First-principles data

Formula	System	Theory	Remark	A_iso(¹¹⁵In) [MHz]	¹¹⁵In A-tensor principal value (smallest by absolute value) [MHz]	¹¹⁵In hyperfine interaction along the principal axis of second-strongest coupling [MHz]	Principal ¹¹⁵In hyperfine coupling constant of greatest magnitude [MHz]
amorphous InGaZnO4 (cooled at 270 K/ps)	In atom (neighbours O at 2.11, 2.15, 2.18, 2.29 and 2.55 Å; nearest metal In at 2.83 Å; 4.73 Å from the defect) with the most spin in its sphere at an O vacancy holding one H (charge 0; as H on metal; the missing O was bonded to 1 In, 1 Ga and 1 Zn; nearest metals Zn at 1.4 Å, Ga at 2.0 Å, In at 3.0 Å, In at 3.2 Å and Ga at 3.3 Å)	r²SCAN	not checked against measurements; a learned potential made the glass; it may ionize in a larger cell; this method's Ga and In couplings were 30 to 70% too small in two measured radicals; the isotropic part lacks core polarization; this form is never the stable one in HSE06	3117	3044	3049	3259